Simulation summary

According to r2SCAN+rVV10, Ni ad-cluster of 2 atoms on Ir(111) (most favorable lying-down configuration) has a minimum Ni-Ni interatomic distance in the cluster of 2.47 Å, a shortest interatomic distance to Ir in the surface of 2.40 Å, a cluster charge by Bader (QTAIM) partitioning of 0.53 e, a net Hirshfeld spin moment of the cluster of 1.8 μ_B and an adhesion energy relative to the free cluster frozen in its supported geometry (positive = bound) of 6.51 eV.
At the r2SCAN+rVV10 level, 2-atom Ni cluster on clean Si(100), p(2×2) asymmetric-dimer reconstruction (most favorable lying-down configuration) (remark: an atom lies within the surface; the lowest form lies wholly beneath the top layer; the flat form isn't level) shows a minimum Ni-Ni interatomic distance in the cluster of 3.25 Å, a shortest interatomic distance to Si in the surface of 2.28 Å, a cluster charge by Bader (QTAIM) partitioning of -0.52 e, a net Hirshfeld spin moment of the cluster of 0.0 μ_B and an adhesion energy relative to the free cluster frozen in its supported geometry (positive = bound) of 8.08 eV.